{"compound": "polar orthorhombic (Pca21) ZrO2 with C on 1.56% of the anion sites and compensating vacancies on 1.56% of the O sites", "system": "stress-free, Zr32CO62 cell", "method": "r²SCAN+rVV10", "Born effective charge Z* of Zr (average) [e]": 5.36, "Born effective charge Z* of O (average) [e]": -2.71, "Born effective charge Z* of C (average) [e]": -3.53}